{"formula": "IIn", "sg": "Cmcm, #63", "case": "at 4 GPa", "xc": "GLLB-SC", "average electron effective mass [mₑ]": 0.17}
{"formula": "zinc-blende ZnSe", "sg": "F-43m", "experimental value": "Debye temperature = 270 K (calorimetric, T to 0 limit, from fit to heat capacity data)", "xc": "Stillinger-Weber (force field)", "Debye temperature derived from elastic moduli [K]": 265.7}
{"formula": "Ba3CdF8", "sg": "Pm-3m, #221", "xc": "PBEsol", "theoretical density [g/cm^3]": 5.339, "average nearest-neighbor distance ⟨dNN⟩ [Å]": 2.479, "unit-cell edge length a [Å]": 5.947, "mean Cd–neighbor distance (8 nearest neighbors) [Å]": 2.429, "mean Ba–neighbor distance (8 nearest neighbors) [Å]": 2.628}
{"formula": "wurtzite BP", "case": "at 8 GPa", "xc": "GFN1-xTB (tight binding)", "reciprocal of the direction-averaged inverse hole effective mass [mₑ]": 0.304}